Calculated properties

Formula & Symmetry & Theory & Remark & Lowest Γ-point phonon frequency excluding acoustic modes (imaginary reported as negative) [cm^-1] \\
\hline
Al4GaAs5 & I-4 & PET-OMat-S (machine-learned potential) & - & 100.4 \\
VPd5Si & P4/mmm & PET-OMat-S (machine-learned potential) & - & 96.44 \\
MgIrRuFeC & Pmmm & MACE-MPA-0 (machine-learned potential) & not the ground state & 86.60 \\
PbHgS2 & P3m1 & GGA-PBEsol & - & 33.91 \\